Hf$_{0.5}$Zr$_{0.5}$O$_{2}$:(La,F) in the polar Pca2₁ phase, 12.5% cation-site La and 6.25% anion-site F, stress-free, one quasi-random Hf14Zr14La4O60F4 cell; r2SCAN meta-GGA; tr(ε^S)/3 (static, relative) 24.8; static k value along the long a-axis at fixed strain 21.2; clamped static relative permittivity along b 25.8; ε$_{33}$^S (static, polar axis c) 27.4
BaZrO$_{3}$ perovskite with 2 Nd on Ba sites and 1 barium vacancy per 8 f.u., lowest arrangement found, stress-free, space group Pmm2, pseudocubic axes a ≤ b ≤ c, single domain at 0 K and fixed strain; DFT (PBEsol) (remark: the same calculation in r2SCAN+rVV10 missed its lab check; the cell is polar, so this may be a frozen ferroelectric's response); average static dielectric constant 36.7; a-axis static dielectric constant 34.0; b-axis static dielectric constant 34.5; c-axis static dielectric constant 41.5
tetragonal (P42/nmc) ZrO2 with Sc on 12.5% of the cation sites and compensating vacancies on 3.12% of the O sites, clamped to the polar phase's (001) plane at -2% biaxial strain, in its own lowest orientation, one quasi-random Zr28Sc4O62 cell; r2SCAN+rVV10 (remark: this method missed its lab check); tr(ε^S)/3 (static, relative) 35.6; static ε$_{zz}$ at fixed strain (z along both the film normal and the fourfold axis) 20.6; lowest principal low-frequency permittivity at constant strain, electronic plus ionic 20.6; intermediate principal static dielectric constant at constant strain 38.7; ε$_{max}$^S (static, largest principal value) 47.5
monoclinic (P21/c) ZrO2 with Zn on 6.25% of the cation sites and W on 6.25% of the cation sites, stress-free, one quasi-random Zr28Zn2W2O64 cell; HSE06 hybrid DFT; tr(ε^S)/3 (static, relative) 21.0; lowest principal low-frequency permittivity at constant strain, electronic plus ionic 17.3; intermediate principal static dielectric constant at constant strain 22.1; ε$_{max}$^S (static, largest principal value) 23.5
polar orthorhombic (Pca21) HfO$_{2}$ with Sr on 6.25% of the cation sites and Mo on 6.25% of the cation sites, stress-free, one quasi-random Hf28Sr2Mo2O64 cell; r2SCAN meta-GGA; tr(ε^S)/3 (static, relative) 26.2; static k value along the long a-axis at fixed strain 21.2; clamped static relative permittivity along b 28.9; ε$_{33}$^S (static, polar axis c) 28.6
BaZrO$_{3}$ (perovskite, 8 f.u.) with Ba-for-Zr substitution (×1) and O vacancy (×1), lowest arrangement found, stress-free, space group P1, pseudocubic axes a ≤ b ≤ c, single domain at 0 K and fixed strain; r2SCAN+rVV10 with PBEsol's Born charges and ε∞ (remark: this method missed its lab check; a very soft mode makes the permittivity uncertain along one axis; the cell is polar, so this may be a frozen ferroelectric's response); average static dielectric constant 47.9; a-axis static dielectric constant 38.4; b-axis static dielectric constant 49.9; c-axis static dielectric constant 55.4
polar orthorhombic (Pca21) Hf0.5Zr0.5O2 with Ti on 12.5% of the cation sites, (111) film at +2% biaxial strain, one quasi-random Hf14Zr14Ti4O64 cell; r2SCAN meta-GGA (remark: not checked against measurements); tr(ε^S)/3 (static, relative) 35.2; out-of-plane static relative permittivity of the film, strain-clamped 38.0; orientationally averaged ε$_{∞}$ 5.01; static k value along the long a-axis at fixed strain 22.9; clamped static relative permittivity along b 37.9; ε$_{33}$^S (static, polar axis c) 44.8
perovskite-type SrHfO$_{3}$ in which germanium replaces 1 of the hafnium atoms in 8 formula units, stress-free, space group P-1, pseudocubic axes a ≤ b ≤ c, single domain at 0 K and fixed strain; DFT-LDA (remark: the same calculation in r2SCAN+rVV10 missed its lab check; functionals give different space groups); average static dielectric constant 30.7; a-axis static dielectric constant 31.0; b-axis static dielectric constant 31.3; c-axis static dielectric constant 30.0
tetragonal Hf$_{0.5}$Zr$_{0.5}$O$_{2}$:Ba,Nb (P42/nmc, 6.25% Ba and 12.5% Nb relative to all cations), stress-free, one quasi-random Hf13Zr13Nb4Ba2O64 cell; HSE06 hybrid DFT (remark: the same calculation in r2SCAN+rVV10 missed its lab check; the tetragonal cell is distorted, and is tetragonal only on average; the cell is held, and may deform if free); tr(ε^S)/3 (static, relative) 27.5; lowest principal low-frequency permittivity at constant strain, electronic plus ionic 17.8; intermediate principal static dielectric constant at constant strain 25.1; ε$_{max}$^S (static, largest principal value) 39.6
t-phase HfO$_{2}$ (P42/nmc) doped with 6.25% Y (cation-site basis) and 3.12% H (anion-site basis), stress-free, one quasi-random Hf30Y2O62H2 cell; DFT-LDA (remark: the same calculation in r2SCAN+rVV10 missed its lab check; linear only in small fields); tr(ε^S)/3 (static, relative) 46.1; lowest principal low-frequency permittivity at constant strain, electronic plus ionic 20.1; intermediate principal static dielectric constant at constant strain 54.9; ε$_{max}$^S (static, largest principal value) 63.3
perovskite PbTiO3, (111) film at -2% biaxial strain, space group P1, pseudocubic axes a ≤ b ≤ c, single domain at 0 K and fixed strain; r2SCAN+rVV10 with PBEsol's Born charges and ε∞ (remark: this method missed its lab check; functionals give different space groups; the cell is polar, so this may be a frozen ferroelectric's response; one mode may be slightly unstable); average static dielectric constant 178; static ε$_{r}$ perpendicular to the film surface 73.6; a-axis static dielectric constant 232; b-axis static dielectric constant 214; c-axis static dielectric constant 87.1
P21/c Hf$_{0.5}$Zr$_{0.5}$O$_{2}$ with 18.8% of the cations replaced by Ho, charge-balanced by O vacancies at 4.69% site concentration, stress-free, one quasi-random Hf13Zr13Ho6O61 cell; DFT-LDA; tr(ε^S)/3 (static, relative) 17.5; lowest principal low-frequency permittivity at constant strain, electronic plus ionic 15.5; intermediate principal static dielectric constant at constant strain 18.0; ε$_{max}$^S (static, largest principal value) 19.1
monoclinic (P21/c) Hf0.5Zr0.5O2 with Sr on 6.25% of the cation sites and compensating vacancies on 3.12% of the O sites, clamped to the polar phase's (001) plane at +2% biaxial strain, in its own lowest orientation, one quasi-random Hf15Zr15Sr2O62 cell; r2SCAN meta-GGA (remark: not checked against measurements); tr(ε^S)/3 (static, relative) 19.1; static relative permittivity perpendicular to the film, strain fixed, long and twofold axes in-plane 21.1; orientationally averaged ε$_{∞}$ 4.57; lowest principal low-frequency permittivity at constant strain, electronic plus ionic 16.3; intermediate principal static dielectric constant at constant strain 19.6; ε$_{max}$^S (static, largest principal value) 21.2
perovskite SrTiO3 with 2 Na for Sr and 2 Nb for Ti in 8 formula units, one quasi-random cell, stress-free, space group P1, pseudocubic axes a ≤ b ≤ c, single domain at 0 K and fixed strain; r2SCAN+rVV10 with PBEsol's Born charges and ε∞ (remark: this method missed its lab check; a very soft mode makes the permittivity uncertain along one axis; functionals give different space groups; the cell is polar, so this may be a frozen ferroelectric's response; its force constants are noisier than usual; omits the quantum motion that keeps real SrTiO3 non-polar); average static dielectric constant 138; a-axis static dielectric constant 202; b-axis static dielectric constant 71.5; c-axis static dielectric constant 142